DFT results

The ligand transfer F* + AlCl(CH3)2 → Cl* + AlF(CH3)2, which hands Cl to a top Zr atom (originally bonded to 5 F and 3 O; already with 1 Cl in place of as many F) on m-ZrO2(-111) fluorinated to 18.0 F per nm² (lateral cell area of 1.33 nm²) was studied in r2SCAN+rVV10 (remark: the starting surface has a lower form; the surface is metastable, as it has a lower form), where its chlorine-zirconium distance in the transition-state geometry, for the bond that forms equals 3.41 Å, its aluminum-fluorine distance in the transition-state geometry, for the bond that forms equals 1.99 Å, its Al-Cl separation at the saddle point (bond broken in the reaction) equals 2.87 Å, its F-Zr interatomic distance at the saddle point, shorter of two bonds the reaction breaks equals 2.24 Å, its F-Zr interatomic distance at the saddle point, longer of two bonds the reaction breaks equals 2.34 Å and its lower bound for the TS imaginary mode (magnitude) equals 76 cm⁻¹.